[Ag(C₂H₈N₂)(OH)] (solvent: water), distorted T-shaped, singlet, ligand bound by 2 amine N; ligand, in any protonation state: ethylenediamine by ωB97M-V/SMD//B3LYP-D4 with no outer waters → HOMO energy -8.503 eV, LUMO energy (may be a diffuse state) 0.853 eV, continuum solvation energy -116.0 kJ/mol, dipole moment 12.48 D